DFT results

We ran transition-state theory on HSE06-D3(BJ)//r2SCAN+rVV10 on the etch step (*O)2(*SiH)SiH + HCl(g) → (*O)(*SiH)SiHCl + *OH (HCl breaking the Si-O back bond; O inserted in two of its back bonds) on Si(100)-(2×1), with one H on each dimer atom (1.18 nm² cell) (remark: r2SCAN+rVV10 missed its lab check on barriers) and found that its base-10 logarithm of the reaction rate in s⁻¹ per unoccupied site, starting from the gaseous reactant at 1 Torr and 25 °C is -4.2, its base-10 logarithm of the reaction rate in s⁻¹ per unoccupied site, starting from the gaseous reactant at 1 Torr and 250 °C is -1.4, its base-10 logarithm of the reaction rate in s⁻¹ per unoccupied site, starting from the gaseous reactant at 1 Torr and 600 °C is 0.1, its log₁₀ of the surface reaction rate constant k (s⁻¹) from the adsorbed state at 25 °C is 0.5, its log₁₀ of the surface reaction rate constant k (s⁻¹) from the adsorbed state at 250 °C is 5.3 and its log₁₀ of the surface reaction rate constant k (s⁻¹) from the adsorbed state at 600 °C is 7.8.
When an O atom (bonded to C and Ti; accepting an H bond from O; one of 3 alike) of intact adsorbed Ti(OMe)4 on a-Al2O3 (7.2 OH/nm²) (adsorbate coverage of 0.90 per nm²) is calculated with r2SCAN on r2SCAN+rVV10 geometries (remark: one small patch, and a learned potential made the glass; the surface is metastable, as it has a lower form), the Bader charge on O in the ground state is -1.15 e, the Q_Bader of O (final state, incl. core-hole charge) is -0.70 e, the screening electrons gained by the adsorbate with the core hole (Bader count, which overstates charge transfer) is 0.12 and the full span of initial-state O 1s XPS shifts within the set of like atoms (highest − lowest) is 0.39 eV.